AlSe (R3m, No. 160) | G₀W₀@r2SCAN (with r2SCAN's spin-orbit coupling added) | calculated least direct gap by G0W0 with spin-orbit coupling 3.58 eV | calculated excess of the least direct gap over the band gap by G0W0 with spin-orbit coupling 1.37 eV
MgTeO4 (P2/c, No. 13) | G₀W₀@r2SCAN (with r2SCAN's spin-orbit coupling added) | calculated least direct gap by G0W0 with spin-orbit coupling 4.75 eV | calculated excess of the least direct gap over the band gap by G0W0 with spin-orbit coupling 0.11 eV
gamma′-GaSe | G₀W₀@r2SCAN (with r2SCAN's spin-orbit coupling added) | calculated least direct gap by G0W0 with spin-orbit coupling 2.00 eV | calculated excess of the least direct gap over the band gap by G0W0 with spin-orbit coupling 0.00 eV
CdMgO2 (Pmc21, No. 26) | G₀W₀@r2SCAN (with r2SCAN's spin-orbit coupling added) | calculated least direct gap by G0W0 with spin-orbit coupling 3.24 eV | calculated excess of the least direct gap over the band gap by G0W0 with spin-orbit coupling 0.00 eV
beta-NaFeO2-type InLiSe2 | G₀W₀@r2SCAN (with r2SCAN's spin-orbit coupling added) | calculated least direct gap by G0W0 with spin-orbit coupling 3.05 eV | calculated excess of the least direct gap over the band gap by G0W0 with spin-orbit coupling 0.00 eV
Cd2MgS3 (Cmc21, No. 36) | G₀W₀@r2SCAN (with r2SCAN's spin-orbit coupling added) | calculated least direct gap by G0W0 with spin-orbit coupling 3.38 eV | calculated excess of the least direct gap over the band gap by G0W0 with spin-orbit coupling 0.00 eV
Cd2SeS (R3m) | G₀W₀@r2SCAN (with r2SCAN's spin-orbit coupling added) | calculated least direct gap by G0W0 with spin-orbit coupling 1.79 eV | calculated excess of the least direct gap over the band gap by G0W0 with spin-orbit coupling 0.00 eV
RbMoSbO6 (Ima2) | G₀W₀@r2SCAN (with r2SCAN's spin-orbit coupling added) | calculated least direct gap by G0W0 with spin-orbit coupling 4.45 eV | calculated excess of the least direct gap over the band gap by G0W0 with spin-orbit coupling 0.01 eV
TiBi2O5 (Cmc21, No. 36) | G₀W₀@r2SCAN (with r2SCAN's spin-orbit coupling added) | calculated least direct gap by G0W0 with spin-orbit coupling 4.09 eV | calculated excess of the least direct gap over the band gap by G0W0 with spin-orbit coupling 0.21 eV
Ti2K6O7 (P21/c, No. 14) | G₀W₀@r2SCAN | calculated least direct gap by G0W0 with spin-orbit coupling 5.98 eV | calculated excess of the least direct gap over the band gap by G0W0 with spin-orbit coupling 0.03 eV
ZrLu2O5 (C2/c, No. 15) | G₀W₀@r2SCAN (with r2SCAN's spin-orbit coupling added) | calculated least direct gap by G0W0 with spin-orbit coupling 6.53 eV | calculated excess of the least direct gap over the band gap by G0W0 with spin-orbit coupling 0.09 eV